We ran transition-state theory on r²SCAN+rVV10 on the etch step (*Si)SiHCl2 → *SiH + SiCl2(g) (SiCl2 leaving) on Si(111) surface with each topmost Si atom bonded to one H atom (in-plane cell area of 1.15 nm²) (remark: this method missed its lab check on barriers) and found that its common logarithm of the barrier-crossing rate coefficient in s⁻¹ at 25 °C is -19.4, its common logarithm of the barrier-crossing rate coefficient in s⁻¹ at 250 °C is -5.5 and its common logarithm of the barrier-crossing rate coefficient in s⁻¹ at 600 °C is 1.9.
When the reaction O-HfCl3* + Me2NNH2 → O-HfCl2(NHNMe2)* + HCl (co-reactant's ligand exchange; following O-H* + HfCl4 → O-HfCl3* + HCl; the grafted Hf is bonded to one O and one OH of the surface) on hydroxylated (101) surface of α-cristobalite SiO2, 4.9 OH nm⁻², all single silanols (surface supercell of 1.63 nm²) is calculated with transition-state theory on r²SCAN+rVV10 (remark: this method missed its lab check on barriers; a barrierless path may exist; a lower path may exist; the products lie above the transition state; the saddle may be that of another motion), the log10 of the surface reaction rate constant in s⁻¹, starting from the adsorbed state, at 400 °C is 7.3.
When the reaction Si2H6(g) → Si2H5* + H* (dissociative adsorption) at two bonded surface atoms (bare Ge and bare Ge) on otherwise H-saturated Si(110) (surface supercell of 1.25 nm²) is calculated with transition-state theory on rev-vdW-DF2//r²SCAN+rVV10 (remark: r2SCAN+rVV10 missed its lab check on barriers), the log10 of the surface reaction rate constant in s⁻¹, starting from the adsorbed state, at 800 °C is 8.6 and the log10 of the surface reaction rate constant in s⁻¹, starting from the adsorbed state, at 1000 °C is 9.1.